First-principles data

a-Al2O3, one Ar atom, guest in the most stable position of one cell, its centre 2.31 Å from the nearest atom of the empty glass, nearest guest–host pair Ar–O at 2.54 Å by rev-vdW-DF2 on r²SCAN+rVV10 geometries (remark: not checked against measurements; a learned potential made the glass) → energy of solution from the gas phase (negative if energetically favourable) 1.19 eV
additional thallium atom in the amorphous Si3N4 matrix, in charge state +2, EF = (E_VBM + E_CBM)/2, averaged over the most favourable site per cell by HSE06 on r²SCAN geometries (remark: not checked against measurements; a learned potential made the glass; charge or spin leaves the guest in some cells; the guest binds to a flaw of the glass in some cells; the glass settled further in some cells) → solution energy relative to a free Tl atom 1.44 eV
interstitially incorporated Al in H-containing amorphous SiOCN (11% H), in charge state +3, EF = (E_VBM + E_CBM)/2, averaged over the most favourable site per cell by DFT-r2SCAN (remark: not checked against measurements; the glass is a bond-switching model; the glass settled further in some cells) → solution energy relative to bulk Al 4.49 eV, solution energy relative to a free Al atom 0.90 eV
additional lead atom in the amorphous Al2O3 matrix, q = 0, ensemble mean over amorphous models, lowest-energy site in each by HSE06 on r²SCAN geometries (remark: not checked against measurements; a learned potential made the glass; charge or spin leaves the guest in some cells) → solution energy relative to a free Pb atom 0.71 eV
amorphous carbon-doped silicon oxide (SiCOH) with a methyl/Si molar ratio of unity (represented by Si22C22O33H66), one Ar atom, guest in the most stable position of one cell, its centre 2.66 Å from the nearest atom of the empty glass, nearest guest–host pair Ar–H at 2.77 Å by rev-vdW-DF2 on r²SCAN+rVV10 geometries (remark: not checked against measurements; the glass is a bond-switching model) → energy of solution from the gas phase (negative if energetically favourable) -0.18 eV
nickel monosilicide [Pnma, #62], substitutional Pt on the Ni site, chemical potentials bounded by the elemental phases or spontaneous vacancy formation, competing compounds not considered by PBEsol on r²SCAN geometries (remark: not checked against measurements) → heat of solution of bulk platinum at the Ni-rich limit -0.14 eV, heat of solution of bulk platinum at the Si-rich limit -1.32 eV
additional copper atom in the amorphous Sc2O3 matrix, in charge state +2, EF = (E_VBM + E_CBM)/2, averaged over the most favourable site per cell by r²SCAN+rVV10 on r²SCAN geometries (remark: not checked against measurements; a learned potential made the glass) → solution energy relative to bulk Cu 1.41 eV, solution energy relative to a free Cu atom -2.73 eV
titanium disilicide [Fddd, #70], N interstitial, N incorporated from NH3 with loss of H2, at its preferred site coordinated to 2 Si and 1 Ti by DFT-r2SCAN (remark: not checked against measurements) → heat of solution without zero-point correction 1.56 eV, dissolution energy including zero-point vibrational energy 1.15 eV
a-TiO2, one He atom, guest in the most stable position of one cell, its centre 2.32 Å from the nearest atom of the empty glass, nearest guest–host pair He–O at 2.40 Å by r²SCAN+rVV10 (remark: not checked against measurements; a learned potential made the glass) → energy of solution from the gas phase (negative if energetically favourable) 0.15 eV, zero-point energy (ZPE) contribution to the energy of solution 0.05 eV
a-InGaZnO4, one H2 molecule, guest in the most stable position of one cell, its centre 2.14 Å from the nearest atom of the empty glass, nearest guest–host pair H–O at 1.84 Å by r²SCAN on r²SCAN+rVV10 geometries (remark: not checked against measurements; a learned potential made the glass; for the intact gas, which may also react with the glass; the energy may include a settling of the glass) → energy of solution from the gas phase (negative if energetically favourable) 0.45 eV
a-SiO2, one N2 molecule, guest in the most stable position of one cell, its centre 3.06 Å from the nearest atom of the empty glass, nearest guest–host pair N–O at 2.97 Å by r²SCAN+rVV10 (remark: not checked against measurements; a learned potential made the glass) → energy of solution from the gas phase (negative if energetically favourable) -0.26 eV, zero-point energy (ZPE) contribution to the energy of solution 0.03 eV
RhSi [Pnma], interstitial B, most stable site, B next to 4 Si and 5 Rh, B taken from α-rhombohedral B by DFT-r2SCAN (remark: not checked against measurements) → heat of solution without zero-point correction 1.41 eV
phosphorus-doped oxide (PSG) with 1 P per 8 Si (Si32P4O74 cell), one HCl molecule, guest in the most stable position of one cell, its centre 2.96 Å from the nearest atom of the empty glass, nearest guest–host pair H–O at 1.76 Å by rev-vdW-DF2 on r²SCAN+rVV10 geometries (remark: not checked against measurements; the glass is a bond-switching model; for the intact gas, which may also react with the glass) → energy of solution from the gas phase (negative if energetically favourable) -0.46 eV
iridium monosilicide [Pnma, #62], N at a vacancy trap on the Si sublattice, N next to 4 Ir, host Ir displaced off the lattice sites, including the vacancy's formation, N taken from N2 gas, removed Si referred to the pure element by RPBE on rescaled r²SCAN geometries (remark: not checked against measurements) → heat of solution without zero-point correction 4.41 eV, solution energy with zero-point vibrational energy (ZPVE) evaluated at the r2SCAN level 4.44 eV
7 at.% F-doped silica glass (SiOF) modeled as Si36F8O68, one triplet O2 molecule, at the minimum-energy site of one simulation cell, centre 3 Å from the closest atom of the guest-free glass, closest contact O···O = 3.08 Å by PBE0-D3(BJ) on r²SCAN+rVV10 geometries (remark: not checked against measurements; the glass is a bond-switching model; the search can miss sites where the gas takes an electron or reacts) → energy of solution from the gas phase (negative if energetically favourable) -0.19 eV
scandium trialuminide [Pm-3m, #221], O interstitial, O incorporated from H2O with loss of H2, at its preferred site coordinated to 3 Al and 1 Sc by PBEsol on rescaled r²SCAN geometries (remark: not checked against measurements) → heat of solution without zero-point correction -0.26 eV, solution energy with zero-point vibrational energy (ZPVE) evaluated at the r2SCAN level -0.47 eV
hydrogenated amorphous silicon carbide (SiC:H) with 42% H (modelled as Si40C44H60), one Kr atom, at one cell's lowest site, centred 2.27 Å from the nearest atom of the undisturbed glass, closest contact Kr to H 2.40 Å by r²SCAN+rVV10 (remark: not checked against measurements; the glass is a bond-switching model) → energy of solution from the gas phase (negative if energetically favourable) 0.22 eV, zero-point energy (ZPE) contribution to the energy of solution 0.02 eV
additional antimony atom in the amorphous SiO2 matrix, q = 0, ensemble mean over amorphous models, lowest-energy site in each by HSE06 on r²SCAN geometries (remark: not checked against measurements; a learned potential made the glass) → solution energy relative to a free Sb atom 0.20 eV
molybdenum mononitride [Pnma, #62], Si interstitial by PBEsol on r²SCAN geometries (remark: not checked against measurements; the perfect host can distort, which makes this less sure) → solution energy of Si relative to bulk Si 6.23 eV
hafnium diboride [P6/mmm, #191], substitutional Cu on the B site by optB86b-vdW on r²SCAN geometries (remark: not checked against measurements; may not be converged with the cell's size) → heat of solution of copper (references: bulk Cu and bulk B) 2.51 eV
BPSG dielectric containing three boron and two phosphorus atoms per 14 silicon atoms (represented by Si28B6P4O75), one triplet O2 molecule, at the minimum-energy site of one simulation cell, centre 3.11 Å from the closest atom of the guest-free glass, closest contact O···O = 3.05 Å by r²SCAN on r²SCAN+rVV10 geometries (remark: not checked against measurements; the glass is a bond-switching model; the search can miss sites where the gas takes an electron or reacts) → energy of solution from the gas phase (negative if energetically favourable) -0.09 eV
extra gallium atom in organosilicate glass (SiCOH) with one methyl group per three Si, q = 0, ensemble mean over amorphous models, lowest-energy site in each by DFT-r2SCAN (remark: not checked against measurements; the glass is a bond-switching model) → solution energy relative to bulk Ga 2.55 eV, solution energy relative to a free Ga atom -0.29 eV
Ti2CN [I41/amd, #141], substitutional Co on the C site, alloy with ordered site occupancies by DFT-r2SCAN (remark: not checked against measurements) → defect formation energy of dissolved Co, carbon chemical potential from diamond, Co from its bulk 4.58 eV
zirconium [P63/mmc, #194], N interstitial, most favorable position, N 6-fold coordinated by Zr, with respect to N in gaseous N2 by DFT-r2SCAN (remark: this method missed its lab check on heats of solution) → heat of solution without zero-point correction -4.15 eV, dissolution energy including zero-point vibrational energy -4.14 eV